Crystal  Symmetry  Method  Result
LaKSe₂  P6₃/mmc, No. 194  r2SCAN+rVV10 shifted to the HSE06 gap  refractive index at long wavelengths 2.24; electronic permittivity 5.04; refractive index at 589 nm 2.39; birefringence at long wavelengths 0.117; birefringence at 589 nm 0.151; Abbe number 11
NpBiNa₂O₆  P2₁/c, No. 14  r2SCAN shifted to the HSE06 gap  refractive index at long wavelengths 2.36; electronic permittivity 5.58; refractive index at 589 nm 2.58; birefringence at long wavelengths 0.017; birefringence at 589 nm 0.041; onset of direct absorption at 1 per μm 2.61 eV